We ran rev-vdW-DF2 on an ordered monolayer of the thiol C10H5F17S (R-SH → RS* + ½ H2, R = 1H,1H,2H,2H-perfluorodecyl) on unmodified ruthenium (0001) (molecular coverage 2.65 nm⁻², 1 per periodic cell) and found that its n(gauche) for the tail bonds is 0 per cell, its average number of bonds to the surface is 3 per molecule and its mean bond length between adsorbate S and surface Ru is 2.31 angstrom. When an ordered monolayer of the phosphonic acid C10H6F17O3P (R-PO(OH)2 → RPO3H* + ½ H2, R = 1H,1H,2H,2H-perfluorodecyl) on unmodified copper (100) (molecular coverage 3.16 nm⁻², 1 per periodic cell) is calculated with rev-vdW-DF2, the n(gauche) for the tail bonds is 0 per cell, the average number of bonds to the surface is 3 per molecule and the mean bond length between adsorbate O and surface Cu is 2.11 angstrom. When an ordered monolayer of the carboxylic acid C13H26O2 (R-COOH → RCOO* + H*, R = dodecyl, H* on a surface anion) on bare α-Al2O3(0001) (2.56 molecules per nm², 1 per cell) is calculated with rev-vdW-DF2, the n(gauche) for the tail bonds is 0 per cell, the average number of bonds to the surface is 1 per molecule and the O(molecule)–Al(surface) bond length is 1.79 angstrom. When an ordered monolayer of the thiol C10H5F17S (R-SH → RS* + H*, R = 1H,1H,2H,2H-perfluorodecyl, H* on a surface anion) on bare m-HfO2(-111) surface (molecular coverage 2.29 nm⁻², 1 per periodic cell) is calculated with rev-vdW-DF2, the n(gauche) for the tail bonds is 0 per cell, the average number of bonds to the surface is 2 per molecule and the mean bond length between adsorbate S and surface Hf is 2.74 angstrom. We ran rev-vdW-DF2 on an ordered monolayer of the carboxylic acid C12H24O2 (R-COOH → RCOO* + ½ H2, R = undecyl) on unmodified molybdenum (110) (molecular coverage 4.77 nm⁻², 1 per periodic cell) (remark: a carboxylate has bent over, and binds through its carbon too) and found that its n(gauche) for the tail bonds is 0 per cell, its average number of bonds to the surface is 6 per molecule, its mean bond length between adsorbate O and surface Mo is 2.17 angstrom and its mean bond length between adsorbate C and surface Mo is 2.45 angstrom. We ran rev-vdW-DF2 on an ordered monolayer of the thiol C12H26S (R-SH → RS* + H*, R = dodecyl, H* on a surface anion) on pristine Cu2O(111) (molecular coverage 4.84 nm⁻², 3 per periodic cell) (remark: a non-stoichiometric surface may be more stable; the molecules pull a cation off the surface, and may etch it) and found that its n(gauche) for the tail bonds is 0 per cell, its average number of bonds to the surface is 2.33 per molecule and its mean bond length between adsorbate S and surface Cu is 2.26 angstrom. We ran rev-vdW-DF2 on an ordered monolayer of the thiol C12H26S (R-SH → RS* + H*, R = dodecyl, H* on a surface anion) on clean anatase TiO2(101) surface (molecular coverage 3.45 nm⁻², 2 per periodic cell) (remark: protons moved, so the layer isn't quite the equation's product) and found that its n(gauche) for the tail bonds is 0 per cell, its average number of bonds to the surface is 1 per molecule and its mean bond length between adsorbate S and surface Ti is 2.77 angstrom. We ran rev-vdW-DF2 on an ordered monolayer of the aminosilane C16H34F3NSi (O-H* + R-SiMe2(NMe2) → O-SiMe2R* + HNMe2, R = 12,12,12-trifluorododecyl) on SiO2(0001) (α-quartz, 9.7 geminal SiOH/nm²) (molecular coverage 1.95 nm⁻², 2 per periodic cell) and found that its n(gauche) for the tail bonds is 0 per cell, its average number of bonds to the surface is 1 per molecule and its mean bond length between adsorbate Si and surface O is 1.71 angstrom.